When KS9 (space group #5) is calculated with PBEsol, the shear modulus of elasticity is 2 GPa and the Young's modulus E is 5 GPa.

We ran r2SCAN on MnCu7 (space group Fm-3m) and found that its shear modulus of elasticity is 57 GPa and its Young's modulus E is 151 GPa.

When P4S10 (space group #2) is calculated with r2SCAN+D4, the shear modulus of elasticity is 5 GPa and the Young's modulus E is 13 GPa.

When Na2ThOs4Si4 (space group #139) is calculated with r2SCAN, the shear modulus of elasticity is 52 GPa and the Young's modulus E is 130 GPa.

When Pt14CuGe (space group P4/mmm) is calculated with r2SCAN, the shear modulus of elasticity is 60 GPa and the Young's modulus E is 167 GPa.

When InAsSe3 (space group #148) is calculated with r2SCAN+rVV10, the shear modulus of elasticity is 20 GPa and the Young's modulus E is 49 GPa.

When Cs2Ni9In7Sb4 (space group #166) is calculated with r2SCAN+rVV10, the shear modulus of elasticity is 25 GPa and the Young's modulus E is 64 GPa.

When Sc2SiSb (space group Cmcm) is calculated with r2SCAN, the shear modulus of elasticity is 49 GPa and the Young's modulus E is 122 GPa.

We ran r2SCAN+rVV10 on CaPdSn2O6 (space group #65) and found that its shear modulus of elasticity is 76 GPa and its Young's modulus E is 199 GPa.

We ran r2SCAN on Na3LiMo6Se8 (space group #1) and found that its shear modulus of elasticity is 25 GPa and its Young's modulus E is 63 GPa.

We ran r2SCAN on TiCdAl2As4 (space group #82) and found that its shear modulus of elasticity is 22 GPa and its Young's modulus E is 61 GPa.

When Ac3MgIr (space group #63) is calculated with r2SCAN+rVV10, the shear modulus of elasticity is 13 GPa and the Young's modulus E is 35 GPa.